Simulation summary

DFT (PBE) predicts that W substituting for Ti in TiCo2NiSi5 in Imm2 (1 in 4) has a density of states within about 0.4 eV of the Fermi level of 0.347 states/eV per atom.
optB88-vdW predicts that Au2Bi in Fd-3m (remark: doubtful) has a density of states within about 0.4 eV of the Fermi level of 0.228 states/eV per atom.
DFT (PBE) gives cubic perovskite SrCrO3 (remark: doubtful) a density of states within about 0.4 eV of the Fermi level of 0.554 states/eV per atom.
SCAN gives Mo substituting for Hf in HfNbCN in R3m (1 in 7) a density of states within about 0.4 eV of the Fermi level of 0.310 states/eV per atom.
DFT (PBEsol) gives TaSiC2 in R3m a density of states within about 0.4 eV of the Fermi level of 0.341 states/eV per atom.
RPBE gives a neutral missing hafnium atom (V(Hf)) in HfMoN2 in P-6m2 (supercell of 32 atoms) a density of states within about 0.4 eV of the Fermi level of 0.515 states/eV per atom.
DFT (PBE) predicts that MoSi in P-6m2 has a density of states within about 0.4 eV of the Fermi level of 0.418 states/eV per atom.
WC gives V6CoNi in Pm-3 a density of states within about 0.4 eV of the Fermi level of 1.088 states/eV per atom.